PBEsol on r²SCAN+rVV10 geometries predicts that a free-standing (111) film of 5 cation layers cut from monoclinic (P21/c) HfO2 (bare) (remark: not checked against measurements) has a surface energy (mean of both faces) of 1.40 J m-2, a ΔE vs. bulk monoclinic (P21/c) of 425.0 meV per cation and a vacuum-level difference ΔE_vac between the two sides (absolute value) of 0.00 eV.